Relaxed structures from a DFT study of these cases:
- O on C's site with added H near the interface of SiO2 on 4H-SiC(11-20)
- O on C's site near the interface of SiO2 on 4H-SiC(11-20)

They can include metastable forms and reference structures, such as a clean host or a free molecule. Learned potentials proposed many of the starting structures, and made any amorphous part.

A periodic cell (C79H4O58Si106, charge +1, net moment 1 μB), relaxed in HSE06:
247
Lattice="10.6618 0 0 0 10.0772 0 0.455 0.5969 26.1351" pbc="T T T"
C 8.119 2.117 0.539
Si 2.821 0.157 0.625
C 2.848 2.078 0.59
C 6.434 9.526 0.635
Si 8.137 0.216 0.73
Si 4.592 5.191 0.719
C 4.572 7.08 0.654
C 10.073 7.224 0.748
Si 6.365 7.626 0.67
Si 1.046 2.64 0.778
Si 6.349 2.734 0.778
C 0.96 4.536 0.788
C 6.358 4.603 0.831
Si 9.947 5.356 0.792
C 1.099 9.515 0.752
Si 1.197 7.673 0.895
Si 9.046 2.734 2.139
Si 0.153 0.177 2.224
Si 5.475 0.153 2.171
Si 3.723 2.672 2.183
C 3.711 4.556 2.244
C 7.299 7.114 2.228
Si 3.747 7.717 2.245
Si 9.075 7.777 2.236
C 3.7 9.621 2.197
C 9.042 9.663 2.239
C 5.486 2.041 2.266
C 0.145 2.061 2.272
C 9.054 4.625 2.276
Si 1.94 5.168 2.29
Si 7.277 5.231 2.312
C 2.013 7.037 2.378
Si 2.831 0.173 3.742
C 2.824 2.065 3.742
C 8.164 2.095 3.725
C 6.389 9.623 3.731
Si 8.159 0.202 3.76
Si 1.043 2.687 3.794
Si 6.382 2.689 3.78
C 1.049 4.568 3.823
C 6.38 4.578 3.817
Si 4.611 5.206 3.775
Si 9.944 5.22 3.803
C 4.646 7.105 3.773
C 9.95 7.12 3.785
Si 1.069 7.727 3.823
Si 6.412 7.739 3.762
C 1.06 9.616 3.765
Si 0.169 0.176 5.302
Si 5.5 0.176 5.277
C 0.163 2.067 5.33
C 5.498 2.068 5.316
Si 3.721 2.692 5.283
Si 9.053 2.701 5.285
C 3.724 4.582 5.316
C 9.056 4.588 5.332
Si 1.951 5.212 5.333
Si 7.281 5.216 5.327
C 7.293 7.112 5.307
Si 3.737 7.732 5.299
Si 9.063 7.742 5.309
C 3.726 9.621 5.287
C 9.052 9.633 5.299
C 1.962 7.107 5.351
Si 2.838 0.179 6.818
Si 8.17 0.183 6.829
C 2.834 2.072 6.83
C 8.166 2.076 6.836
Si 6.39 2.697 6.842
Si 4.622 5.215 6.84
C 4.63 7.11 6.839
C 9.959 7.115 6.849
Si 6.404 7.739 6.829
C 1.063 9.626 6.848
C 6.395 9.626 6.824
Si 1.058 2.696 6.856
C 1.065 4.585 6.872
C 6.394 4.586 6.862
Si 9.953 5.22 6.85
Si 1.071 7.738 6.864
C 0.171 2.077 8.406
C 5.501 2.076 8.386
Si 3.725 2.696 8.359
Si 9.058 2.701 8.372
C 3.734 4.586 8.385
C 9.067 4.59 8.387
Si 1.96 5.218 8.394
Si 7.294 5.219 8.378
C 1.967 7.115 8.407
C 7.302 7.115 8.371
Si 3.738 7.74 8.357
Si 9.078 7.742 8.373
C 3.732 9.626 8.359
C 9.063 9.629 8.371
Si 0.176 10.26 8.38
Si 5.507 10.261 8.353
C 2.838 2.074 9.9
C 8.164 2.079 9.915
Si 1.058 2.701 9.944
Si 6.392 2.7 9.916
C 1.079 4.592 9.942
C 6.406 4.59 9.922
Si 4.637 5.218 9.9
Si 9.965 5.218 9.909
C 4.645 7.113 9.896
C 9.979 7.115 9.916
Si 1.091 7.746 9.937
Si 6.42 7.75 9.883
C 1.067 9.634 9.929
C 6.398 9.635 9.896
Si 2.84 10.253 9.884
Si 8.176 10.263 9.895
Si 3.718 2.706 11.419
Si 9.048 2.702 11.447
C 9.078 4.591 11.443
Si 7.31 5.224 11.435
C 7.315 7.12 11.423
Si 3.751 7.736 11.381
Si 9.105 7.752 11.436
C 3.742 9.6 11.424
C 9.064 9.635 11.431
Si 5.5 10.273 11.418
C 5.49 2.087 11.469
C 10.817 2.093 11.509
C 3.751 4.612 11.457
Si 1.969 5.221 11.474
C 2.012 7.116 11.507
Si 10.836 10.271 11.466
O 4.783 7.008 12.726
C 2.78 2.066 12.889
Si 6.455 7.76 12.921
C 6.368 9.624 12.941
Si 2.81 10.268 12.934
C 8.123 2.061 12.983
Si 6.376 2.72 13.012
C 1.123 4.635 13.039
C 6.415 4.624 12.998
Si 4.645 5.167 12.989
Si 9.992 5.241 12.953
C 10.005 7.124 12.968
C 1.056 9.636 13.006
Si 8.154 10.236 12.955
Si 1.054 2.737 13.059
Si 1.126 7.766 13.055
C 3.873 9.626 14.264
Si 3.625 2.632 14.401
Si 9.023 2.731 14.44
C 9.045 9.562 14.441
C 5.412 2.094 14.538
C 9.072 4.616 14.459
Si 7.329 5.309 14.491
C 7.292 7.169 14.453
Si 9.064 7.709 14.464
Si 10.762 10.217 14.522
Si 5.538 10.277 14.52
C 10.772 2.04 14.597
C 3.783 4.565 14.555
Si 2.029 5.351 14.583
C 2.017 7.224 14.636
Si 3.553 8.128 15.21
H 8.548 9.932 15.345
H 2.928 2.169 15.619
O 4.869 7.281 15.65
O 5.52 2.733 15.834
O 0.994 5.014 15.79
O 6.467 5.044 15.849
O 9.749 6.927 15.78
O 6.255 9.497 15.777
Si 10.057 5.304 15.896
Si 6.379 7.857 15.94
O 0.597 9.483 15.895
O 8.5 2.343 15.958
O 0.375 2.433 15.984
Si 5.024 4.316 15.989
Si 1.405 8.124 16.255
O 2.91 8.688 16.591
Si 9.729 2.808 16.946
O 9.632 4.432 17.196
O 4.332 4.611 17.397
O 7.016 7.515 17.382
O 0.994 7.306 17.581
O 9.746 2.09 18.353
Si 7.036 8.112 18.914
Si 4.405 4.316 18.988
O 5.582 8.809 19.024
O 8.371 9.028 19.038
Si 1.376 7.721 19.114
O 2.951 8.041 19.239
O 3.895 2.834 19.28
O 5.946 4.439 19.425
O 0.391 8.963 19.417
O 3.668 10.431 19.557
O 3.488 5.359 19.783
Si 4.167 8.941 19.794
Si 9.268 2.194 19.898
O 7.724 2.611 19.964
O 1.142 6.485 20.128
O 7.18 7.09 20.143
Si 9.613 9.298 20.064
Si 3.249 1.719 20.233
O 1.653 1.934 20.289
O 9.506 0.748 20.524
Si 6.802 3.753 20.614
O 10.142 3.225 20.77
Si 2.337 5.678 20.877
O 7.684 4.886 21.326
Si 0.95 2.922 21.356
O 9.562 8.464 21.425
O 4.409 8.604 21.355
O 1.741 4.319 21.475
Si 7.137 6.37 21.593
O 5.817 3.183 21.729
O 3.714 1.752 21.776
O 5.612 6.389 22.13
O 2.987 6.523 22.092
Si 4.343 7.357 22.382
Si 4.979 2.189 22.658
O 0.983 2.244 22.833
O 8.055 6.989 22.769
Si 8.914 8.35 22.884
O 5.864 0.912 23.032
O 7.919 9.555 23.231
O 4.394 7.91 23.895
Si 7.152 0.678 23.973
O 8.056 2.025 23.96
O 4.526 2.92 24.012
O 10.107 8.279 23.983
O 10.046 3.751 24.074
Si 0.858 3.106 24.193
O 2.218 3.999 24.367
O 7.608 4.559 24.463
Si 8.648 3.295 24.767
Si 3.649 3.665 25.124
Si 3.973 8.352 25.378
Si 10.316 8.981 25.417
O 6.471 10.507 25.443
O 4.332 5.088 25.543
Si 7.796 5.791 25.524
O 7.478 7.413 25.488
O 0.987 9.948 25.544
O 3.883 9.986 25.489
O 9.171 10.117 25.552
O 0.768 2.443 25.671
H 6.024 2.908 25.747
O 9.403 5.644 25.697
O 2.493 7.74 25.717
H 1.938 5.528 26.051

A periodic cell (C79H4O58Si106), relaxed in HSE06:
247
Lattice="10.6618 0 0 0 10.0772 0 0.455 0.5969 26.1351" pbc="T T T"
C 8.116 2.116 0.538
Si 2.819 0.153 0.623
C 2.846 2.076 0.588
C 6.431 9.526 0.638
Si 8.135 0.215 0.733
Si 4.59 5.189 0.719
C 4.569 7.079 0.651
C 10.07 7.223 0.747
Si 6.363 7.625 0.672
C 1.096 9.513 0.75
Si 1.044 2.638 0.778
Si 6.347 2.733 0.778
C 0.958 4.534 0.787
C 6.357 4.603 0.829
Si 9.944 5.355 0.793
Si 1.194 7.671 0.895
Si 9.044 2.733 2.141
Si 0.152 0.175 2.225
Si 5.474 0.151 2.175
Si 3.721 2.67 2.184
C 3.711 4.555 2.241
C 7.298 7.113 2.226
Si 3.745 7.716 2.244
Si 9.074 7.776 2.238
C 3.699 9.62 2.193
C 9.042 9.663 2.238
C 5.484 2.04 2.264
C 0.144 2.059 2.271
C 9.053 4.624 2.274
Si 1.939 5.166 2.291
Si 7.277 5.23 2.313
C 2.011 7.036 2.375
Si 2.831 0.173 3.742
C 2.823 2.065 3.739
C 8.163 2.094 3.723
C 6.389 9.622 3.729
Si 8.159 0.201 3.762
Si 1.043 2.686 3.796
Si 6.381 2.688 3.781
C 1.049 4.568 3.821
C 6.381 4.578 3.815
Si 4.61 5.205 3.776
Si 9.944 5.219 3.805
C 4.645 7.105 3.769
C 9.95 7.12 3.782
Si 1.069 7.726 3.824
Si 6.412 7.739 3.764
C 1.06 9.615 3.762
Si 0.171 0.176 5.305
Si 5.501 0.175 5.28
C 0.164 2.066 5.327
C 5.498 2.068 5.313
Si 3.721 2.691 5.285
Si 9.053 2.701 5.288
C 3.725 4.582 5.313
C 9.056 4.588 5.329
Si 1.952 5.211 5.335
Si 7.282 5.216 5.33
C 1.962 7.107 5.348
C 7.294 7.111 5.304
Si 3.738 7.733 5.301
Si 9.064 7.742 5.312
C 3.726 9.621 5.28
C 9.053 9.632 5.296
Si 2.841 0.179 6.819
Si 8.172 0.183 6.832
C 2.835 2.073 6.825
C 8.168 2.076 6.832
Si 6.391 2.697 6.846
Si 4.623 5.215 6.843
C 4.631 7.11 6.835
C 9.961 7.115 6.845
Si 6.406 7.739 6.832
C 1.065 9.626 6.843
C 6.397 9.626 6.819
Si 1.059 2.696 6.859
C 1.066 4.585 6.869
C 6.396 4.586 6.859
Si 9.955 5.219 6.853
Si 1.074 7.738 6.868
C 3.734 9.628 8.347
C 0.174 2.077 8.403
C 5.504 2.076 8.381
Si 3.727 2.697 8.363
Si 9.06 2.701 8.376
C 3.737 4.587 8.38
C 9.07 4.59 8.383
Si 1.962 5.219 8.398
Si 7.296 5.22 8.381
C 1.97 7.116 8.404
C 7.305 7.115 8.366
Si 3.742 7.743 8.361
Si 9.081 7.742 8.377
C 9.066 9.63 8.367
Si 0.18 10.26 8.385
Si 5.509 10.26 8.356
C 2.841 2.076 9.893
C 8.167 2.078 9.911
Si 1.063 2.7 9.949
Si 6.393 2.699 9.921
C 1.083 4.592 9.939
C 6.409 4.591 9.917
Si 4.638 5.221 9.904
Si 9.969 5.219 9.912
C 4.645 7.116 9.893
C 9.984 7.115 9.912
Si 1.097 7.747 9.945
Si 6.421 7.752 9.886
C 1.074 9.635 9.922
C 6.402 9.636 9.888
Si 2.85 10.253 9.888
Si 8.18 10.262 9.9
Si 3.719 2.701 11.426
Si 9.054 2.699 11.45
C 9.081 4.59 11.438
Si 7.313 5.227 11.437
C 7.318 7.123 11.418
Si 3.756 7.75 11.393
Si 9.106 7.754 11.437
C 3.741 9.61 11.406
C 9.075 9.637 11.424
Si 5.5 10.268 11.423
C 5.495 2.087 11.462
C 10.822 2.092 11.505
C 3.755 4.61 11.451
Si 1.975 5.222 11.478
C 2.016 7.116 11.506
Si 10.849 10.268 11.473
O 4.794 6.997 12.702
C 2.784 2.057 12.88
Si 6.448 7.774 12.919
C 6.383 9.632 12.933
C 8.13 2.06 12.977
Si 6.379 2.717 13.014
C 1.127 4.634 13.037
C 6.42 4.624 12.99
Si 4.649 5.171 12.986
Si 9.998 5.239 12.951
C 10.004 7.121 12.961
C 1.065 9.632 13
Si 2.85 10.236 12.984
Si 8.155 10.231 12.954
Si 1.07 2.729 13.061
Si 1.129 7.768 13.066
C 3.819 9.678 14.338
Si 3.626 2.606 14.399
Si 9.03 2.721 14.434
C 7.289 7.168 14.446
C 9.058 9.559 14.437
C 5.418 2.091 14.522
C 3.787 4.566 14.543
C 9.074 4.608 14.455
Si 7.329 5.31 14.485
Si 9.059 7.708 14.457
Si 10.787 10.198 14.53
Si 5.466 10.255 14.507
C 10.78 2.029 14.6
Si 2.041 5.364 14.582
C 2.004 7.23 14.643
Si 3.539 8.214 15.235
H 8.548 9.926 15.335
H 2.913 2.233 15.632
O 4.854 7.308 15.652
O 5.526 2.73 15.826
O 0.997 5.006 15.785
O 6.466 5.042 15.845
O 9.738 6.917 15.773
O 6.27 9.507 15.754
Si 10.062 5.3 15.886
Si 6.358 7.873 15.92
O 0.604 9.455 15.907
O 8.504 2.34 15.956
O 0.38 2.425 15.989
Si 5.022 4.31 15.967
Si 1.387 8.072 16.27
O 2.882 8.546 16.699
Si 9.733 2.807 16.937
O 9.638 4.429 17.193
O 4.332 4.597 17.386
O 7.004 7.526 17.372
O 0.91 7.272 17.604
O 9.745 2.096 18.353
Si 7.009 8.112 18.896
Si 4.388 4.308 18.97
O 5.544 8.786 19.027
O 8.332 9.046 19.049
Si 1.327 7.699 19.116
O 3.903 2.818 19.278
O 2.902 8.01 19.298
O 5.92 4.452 19.438
O 0.361 8.957 19.43
O 3.631 10.413 19.553
O 3.449 5.334 19.768
Si 4.129 8.923 19.793
Si 9.258 2.2 19.889
O 7.714 2.623 19.956
O 1.096 6.466 20.144
O 7.17 7.092 20.133
Si 9.582 9.305 20.062
Si 3.238 1.711 20.222
O 1.645 1.942 20.287
O 9.487 0.756 20.526
Si 6.789 3.758 20.61
O 10.13 3.224 20.777
Si 2.312 5.673 20.869
O 7.672 4.889 21.326
Si 0.939 2.922 21.357
O 9.534 8.475 21.429
O 4.394 8.611 21.361
O 1.728 4.316 21.493
Si 7.124 6.375 21.58
O 5.818 3.177 21.733
O 3.708 1.743 21.767
O 5.598 6.39 22.122
O 2.976 6.517 22.081
Si 4.328 7.356 22.373
Si 4.969 2.185 22.651
O 0.976 2.237 22.835
O 8.036 6.989 22.767
Si 8.896 8.348 22.886
O 5.852 0.91 23.038
O 7.902 9.551 23.246
O 4.382 7.9 23.892
Si 7.14 0.681 23.977
O 8.049 2.024 23.959
O 4.513 2.917 24.006
O 10.092 8.276 23.983
O 10.041 3.748 24.076
Si 0.853 3.103 24.192
O 2.212 3.999 24.368
O 7.607 4.559 24.463
Si 8.643 3.293 24.769
Si 3.644 3.663 25.123
Si 3.968 8.347 25.375
Si 10.31 8.978 25.417
O 6.465 10.514 25.45
O 4.33 5.085 25.541
Si 7.793 5.791 25.524
O 7.476 7.412 25.488
O 0.983 9.944 25.541
O 3.878 9.982 25.485
O 9.168 10.118 25.553
O 0.766 2.441 25.67
H 6.023 2.911 25.746
O 9.401 5.645 25.695
O 2.487 7.736 25.716
H 1.936 5.526 26.05

A periodic cell (C79H4O58Si106, charge -1, net moment 1 μB), relaxed in HSE06:
247
Lattice="10.6618 0 0 0 10.0772 0 0.455 0.5969 26.1351" pbc="T T T"
C 8.117 2.118 0.538
Si 2.819 0.154 0.625
C 2.843 2.077 0.59
C 4.57 7.08 0.648
C 6.433 9.527 0.638
Si 8.136 0.216 0.735
Si 4.59 5.19 0.72
C 10.071 7.224 0.745
Si 6.364 7.626 0.673
C 1.096 9.515 0.749
Si 1.042 2.64 0.782
Si 6.347 2.735 0.781
C 0.957 4.536 0.787
C 6.357 4.605 0.829
Si 9.944 5.356 0.796
Si 1.194 7.673 0.896
Si 9.043 2.734 2.146
Si 0.152 0.176 2.227
Si 5.474 0.153 2.176
Si 3.72 2.672 2.188
C 3.71 4.557 2.24
C 7.299 7.114 2.223
Si 3.746 7.717 2.245
Si 9.074 7.778 2.24
C 3.699 9.621 2.189
C 9.042 9.664 2.236
C 5.483 2.042 2.262
C 0.143 2.061 2.271
C 9.053 4.626 2.274
Si 1.938 5.168 2.294
Si 7.276 5.232 2.317
C 2.011 7.038 2.373
Si 2.831 0.175 3.744
C 2.822 2.067 3.737
C 8.161 2.096 3.721
C 6.388 9.624 3.726
Si 8.158 0.203 3.765
Si 1.041 2.688 3.8
Si 6.38 2.69 3.785
C 1.048 4.57 3.82
C 6.38 4.58 3.814
Si 4.609 5.207 3.781
Si 9.943 5.221 3.81
C 4.646 7.107 3.764
C 9.95 7.122 3.779
Si 1.07 7.728 3.827
Si 6.412 7.74 3.766
C 1.059 9.617 3.759
Si 0.17 0.178 5.308
Si 5.5 0.178 5.282
C 0.161 2.069 5.325
C 5.496 2.07 5.311
Si 3.718 2.694 5.289
Si 9.051 2.703 5.293
C 3.723 4.584 5.311
C 9.054 4.591 5.328
Si 1.95 5.213 5.341
Si 7.279 5.218 5.335
C 1.963 7.109 5.344
C 7.294 7.114 5.298
Si 3.739 7.734 5.301
Si 9.064 7.744 5.315
C 3.726 9.623 5.273
C 9.052 9.635 5.293
Si 2.841 0.182 6.819
Si 8.17 0.185 6.836
C 2.833 2.076 6.821
C 8.164 2.079 6.83
C 4.633 7.112 6.823
C 9.962 7.118 6.84
Si 6.406 7.741 6.834
C 1.064 9.629 6.838
C 6.396 9.629 6.814
Si 1.057 2.698 6.864
Si 6.387 2.7 6.851
C 1.063 4.588 6.867
C 6.393 4.589 6.858
Si 4.619 5.219 6.851
Si 9.952 5.222 6.86
Si 1.075 7.741 6.872
C 3.734 9.628 8.334
C 0.169 2.08 8.399
C 5.5 2.08 8.379
Si 3.722 2.703 8.369
Si 9.057 2.705 8.381
C 3.732 4.592 8.38
C 9.065 4.594 8.382
Si 1.959 5.222 8.407
Si 7.291 5.225 8.39
C 1.972 7.118 8.396
C 7.308 7.119 8.356
Si 3.745 7.741 8.36
Si 9.084 7.745 8.38
C 9.066 9.633 8.361
Si 0.178 10.262 8.387
Si 5.507 10.263 8.36
C 2.827 2.073 9.877
C 8.165 2.083 9.909
Si 6.388 2.708 9.927
C 1.073 4.599 9.94
C 6.403 4.598 9.918
Si 4.627 5.222 9.925
Si 9.963 5.224 9.919
C 4.646 7.117 9.873
C 9.992 7.119 9.904
Si 6.421 7.75 9.886
C 1.073 9.634 9.913
C 6.404 9.637 9.882
Si 2.843 10.267 9.873
Si 8.179 10.265 9.902
Si 1.061 2.707 9.951
Si 1.109 7.747 9.951
Si 3.715 2.685 11.426
C 3.734 4.558 11.431
C 9.067 4.596 11.44
C 7.336 7.132 11.405
Si 3.797 7.798 11.396
Si 9.111 7.754 11.433
C 3.733 9.65 11.367
C 9.084 9.64 11.417
Si 5.502 10.281 11.422
C 5.496 2.089 11.454
C 10.822 2.093 11.502
Si 9.052 2.708 11.452
Si 1.991 5.231 11.485
Si 7.287 5.237 11.455
C 2.041 7.127 11.499
Si 10.854 10.267 11.47
O 4.85 7.334 12.619
C 2.781 2.034 12.886
Si 6.434 7.83 12.881
C 6.421 9.68 12.923
Si 8.171 10.255 12.948
C 8.136 2.071 12.973
Si 6.363 2.716 13.019
C 1.125 4.63 13.035
C 6.386 4.607 12.993
Si 9.994 5.239 12.952
C 10.01 7.12 12.957
C 1.068 9.622 12.996
Si 2.854 10.224 12.964
Si 1.078 2.727 13.059
Si 4.54 4.995 13.068
Si 1.143 7.755 13.059
C 3.829 9.671 14.319
Si 9.026 2.731 14.427
C 7.277 7.175 14.419
Si 9.046 7.71 14.443
C 9.064 9.562 14.429
C 5.422 2.06 14.542
Si 3.595 2.479 14.464
C 9.051 4.616 14.45
Si 7.289 5.316 14.463
Si 5.482 10.241 14.492
Si 10.792 10.195 14.524
C 10.776 2.031 14.598
C 3.709 4.384 14.646
Si 2.049 5.33 14.593
C 2.016 7.208 14.64
Si 3.551 8.2 15.209
H 8.549 9.93 15.323
H 2.894 1.964 15.655
O 4.85 7.292 15.661
O 0.964 5.014 15.781
O 6.425 5.032 15.823
O 9.718 6.929 15.774
O 6.271 9.491 15.753
O 5.572 2.677 15.856
Si 10.034 5.31 15.874
Si 6.355 7.857 15.898
O 0.612 9.449 15.902
O 8.5 2.342 15.952
O 0.376 2.426 15.992
Si 5.013 4.236 15.98
Si 1.401 8.064 16.248
O 2.892 8.543 16.682
Si 9.725 2.818 16.925
O 9.617 4.438 17.191
O 4.359 4.557 17.417
O 7.001 7.515 17.364
O 0.921 7.271 17.595
O 9.73 2.11 18.349
Si 7.022 8.101 18.879
Si 4.412 4.288 18.99
O 5.568 8.799 19.038
O 8.354 9.024 19.043
Si 1.35 7.691 19.095
O 3.955 2.792 19.319
O 2.93 7.982 19.289
O 0.392 8.952 19.433
O 5.939 4.456 19.472
O 3.611 10.392 19.565
O 3.458 5.302 19.789
Si 4.144 8.911 19.785
Si 9.261 2.194 19.885
O 7.714 2.602 19.998
Si 9.606 9.294 20.049
O 1.112 6.463 20.135
O 7.175 7.084 20.128
Si 3.25 1.695 20.237
O 1.661 1.957 20.292
O 9.507 0.746 20.512
Si 6.798 3.752 20.638
O 10.131 3.216 20.779
Si 2.317 5.669 20.871
O 7.684 4.886 21.349
Si 0.941 2.926 21.36
O 9.555 8.472 21.424
O 4.403 8.604 21.358
O 1.712 4.328 21.512
Si 7.131 6.376 21.576
O 3.714 1.718 21.786
O 5.816 3.182 21.76
O 5.607 6.389 22.127
O 2.982 6.515 22.084
Si 4.335 7.354 22.372
Si 4.972 2.175 22.664
O 0.978 2.237 22.837
O 8.04 7 22.762
Si 8.909 8.353 22.877
O 5.864 0.904 23.041
O 7.922 9.562 23.235
O 4.383 7.902 23.891
Si 7.155 0.68 23.978
O 8.056 2.029 23.96
O 4.51 2.9 24.02
O 10.098 8.278 23.982
O 10.044 3.752 24.077
Si 0.856 3.105 24.193
O 2.216 3.999 24.368
O 7.61 4.562 24.463
Si 8.646 3.297 24.773
Si 3.643 3.66 25.13
Si 3.969 8.35 25.374
Si 10.31 8.979 25.418
O 6.472 10.511 25.446
O 4.333 5.083 25.539
Si 7.794 5.794 25.527
O 7.476 7.414 25.486
O 0.981 9.948 25.54
O 3.878 9.985 25.483
O 9.167 10.12 25.551
O 0.767 2.444 25.669
H 6.026 2.913 25.745
O 9.402 5.648 25.696
O 2.487 7.74 25.712
H 1.936 5.528 26.05

A periodic cell (C79H4O58Si106, charge -2), relaxed in HSE06:
247
Lattice="10.6618 0 0 0 10.0772 0 0.455 0.5969 26.1351" pbc="T T T"
C 8.11 2.116 0.537
Si 2.814 0.152 0.626
C 2.837 2.077 0.586
C 4.563 7.079 0.647
C 6.425 9.525 0.641
Si 8.128 0.213 0.74
Si 4.583 5.189 0.725
C 10.064 7.223 0.745
Si 6.357 7.624 0.679
C 1.09 9.515 0.748
Si 1.036 2.639 0.783
Si 6.34 2.733 0.786
C 0.951 4.534 0.784
C 6.35 4.603 0.831
Si 9.937 5.354 0.8
Si 1.188 7.672 0.895
Si 5.466 0.15 2.183
Si 0.146 0.173 2.231
Si 3.714 2.67 2.192
Si 9.037 2.732 2.151
C 3.704 4.555 2.239
C 7.291 7.112 2.224
Si 9.067 7.775 2.245
C 3.692 9.62 2.185
C 9.035 9.662 2.235
C 5.477 2.039 2.263
C 0.136 2.058 2.267
C 9.046 4.624 2.273
Si 1.932 5.165 2.296
Si 7.269 5.23 2.323
Si 3.738 7.716 2.251
C 2.004 7.034 2.366
Si 2.824 0.17 3.746
C 2.816 2.064 3.734
C 8.154 2.093 3.719
C 6.381 9.622 3.726
Si 8.151 0.199 3.769
Si 1.036 2.684 3.801
Si 6.373 2.687 3.792
C 1.042 4.566 3.816
C 6.373 4.577 3.815
Si 4.603 5.209 3.788
Si 9.937 5.219 3.813
C 4.637 7.106 3.761
C 9.942 7.119 3.777
Si 1.064 7.725 3.826
Si 6.401 7.738 3.774
C 1.052 9.614 3.754
Si 0.164 0.17 5.31
Si 5.49 0.173 5.294
C 0.154 2.061 5.318
C 5.491 2.067 5.313
Si 3.714 2.696 5.295
Si 9.046 2.699 5.297
C 3.72 4.585 5.312
C 9.048 4.586 5.325
Si 1.946 5.212 5.342
Si 7.272 5.218 5.342
C 1.954 7.106 5.331
C 7.281 7.111 5.302
Si 3.732 7.731 5.317
Si 9.05 7.74 5.319
C 3.717 9.621 5.266
C 9.046 9.63 5.289
Si 2.842 0.185 6.818
Si 8.163 0.175 6.838
C 2.827 2.078 6.816
C 8.161 2.073 6.829
C 4.609 7.122 6.837
C 9.948 7.112 6.832
Si 6.378 7.734 6.849
C 1.059 9.624 6.835
C 6.394 9.623 6.814
Si 1.053 2.693 6.858
Si 6.385 2.699 6.858
C 1.058 4.572 6.857
C 6.39 4.587 6.86
Si 4.614 5.237 6.86
Si 9.952 5.218 6.86
Si 1.063 7.729 6.862
C 3.744 9.661 8.309
C 0.17 2.079 8.39
C 5.507 2.076 8.385
Si 3.722 2.697 8.374
Si 9.062 2.699 8.381
C 3.739 4.584 8.382
C 9.07 4.585 8.382
Si 1.959 5.21 8.395
Si 7.295 5.22 8.393
C 1.935 7.079 8.353
C 7.299 7.112 8.362
Si 9.074 7.734 8.382
Si 3.68 7.782 8.444
C 9.056 9.624 8.355
Si 0.163 10.264 8.388
Si 5.503 10.259 8.36
C 2.837 2.079 9.882
C 8.179 2.064 9.911
Si 1.075 2.696 9.947
Si 6.403 2.69 9.931
C 1.088 4.584 9.938
C 6.422 4.572 9.921
Si 4.649 5.218 9.925
Si 9.981 5.231 9.912
C 4.696 7.076 9.868
C 9.984 7.118 9.892
Si 6.423 7.732 9.909
Si 1.16 7.776 9.922
C 6.402 9.624 9.893
C 1.034 9.663 9.909
Si 2.84 10.205 9.876
Si 8.181 10.245 9.906
Si 3.459 7.966 10.922
Si 3.728 2.692 11.422
C 9.098 4.575 11.437
Si 7.327 5.211 11.447
C 7.332 7.103 11.433
Si 9.116 7.734 11.429
C 9.078 9.617 11.428
C 3.747 9.713 11.417
Si 5.505 10.253 11.443
C 5.515 2.076 11.467
C 10.834 2.083 11.509
Si 9.069 2.685 11.452
C 3.778 4.605 11.472
Si 1.998 5.217 11.482
C 1.949 7.079 11.507
Si 10.849 10.258 11.467
C 2.796 2.048 12.89
Si 10.02 5.224 12.946
O 4.948 6.864 12.94
Si 6.418 7.7 12.948
C 6.388 9.588 12.947
C 8.15 2.023 12.979
Si 6.403 2.692 13.015
C 1.144 4.611 13.042
C 6.465 4.569 13.004
Si 4.708 5.2 13.007
C 10.017 7.103 12.963
C 1.083 9.615 12.995
Si 2.875 10.226 12.995
Si 8.156 10.191 12.956
Si 1.088 2.714 13.061
Si 1.148 7.744 13.052
Si 3.645 2.59 14.4
Si 9.049 2.695 14.426
C 9.081 9.537 14.439
C 3.822 9.671 14.376
C 5.436 2.064 14.523
C 3.813 4.533 14.548
C 9.105 4.583 14.46
Si 7.357 5.288 14.489
C 7.338 7.145 14.476
Si 9.086 7.687 14.457
Si 5.479 10.228 14.506
Si 10.807 10.172 14.519
C 10.796 2.002 14.602
Si 2.075 5.338 14.572
C 2.026 7.205 14.642
Si 3.565 8.185 15.239
H 8.57 9.903 15.336
H 2.94 2.2 15.634
O 4.877 7.304 15.734
O 5.552 2.705 15.835
O 1.039 4.978 15.794
O 9.801 6.899 15.773
O 6.298 9.493 15.765
Si 5.045 4.286 15.949
O 6.492 5.016 15.857
Si 10.104 5.277 15.872
Si 6.392 7.859 15.917
O 0.619 9.432 15.909
O 8.519 2.327 15.96
O 0.399 2.395 15.999
Si 1.395 8.038 16.247
O 2.883 8.501 16.711
Si 9.751 2.797 16.923
O 9.674 4.417 17.196
O 4.366 4.575 17.388
O 7.042 7.526 17.389
O 0.913 7.264 17.613
O 9.74 2.092 18.354
Si 7.037 8.116 18.894
Si 4.414 4.301 18.96
Si 1.349 7.698 19.102
O 5.575 8.797 19.053
O 8.355 9.058 19.072
O 3.937 2.812 19.298
O 2.927 7.997 19.315
O 0.395 8.962 19.449
O 5.94 4.452 19.457
O 3.635 10.406 19.56
O 3.47 5.322 19.766
Si 4.149 8.92 19.792
Si 9.273 2.202 19.886
O 7.724 2.609 19.994
O 1.116 6.47 20.145
O 7.196 7.094 20.138
Si 9.615 9.313 20.069
Si 3.254 1.708 20.225
O 1.662 1.949 20.288
O 9.524 0.765 20.538
Si 6.8 3.756 20.627
O 10.145 3.235 20.767
Si 2.333 5.674 20.859
O 7.684 4.888 21.341
Si 0.951 2.931 21.352
O 9.56 8.484 21.438
O 4.406 8.618 21.368
O 1.742 4.323 21.492
Si 7.14 6.379 21.58
O 3.718 1.734 21.773
O 5.821 3.186 21.752
O 5.616 6.4 22.125
O 2.997 6.513 22.077
Si 4.341 7.362 22.376
Si 4.973 2.185 22.661
O 0.978 2.247 22.83
O 8.053 6.994 22.766
Si 8.906 8.356 22.888
O 5.86 0.912 23.041
O 7.907 9.557 23.237
O 4.383 7.902 23.894
Si 7.148 0.682 23.984
O 8.052 2.029 23.958
O 4.505 2.913 24.012
O 10.095 8.282 23.988
O 10.037 3.749 24.072
Si 0.852 3.11 24.192
O 2.212 4.003 24.361
O 7.606 4.562 24.463
Si 8.641 3.296 24.779
Si 3.638 3.663 25.132
Si 3.964 8.349 25.38
Si 10.303 8.981 25.427
O 6.463 10.51 25.446
O 4.328 5.085 25.537
Si 7.788 5.791 25.533
O 7.47 7.412 25.486
O 0.971 9.951 25.538
O 3.87 9.985 25.478
O 9.155 10.12 25.549
O 0.763 2.445 25.664
H 6.022 2.915 25.746
O 9.397 5.645 25.695
O 2.478 7.743 25.704
H 1.928 5.528 26.048
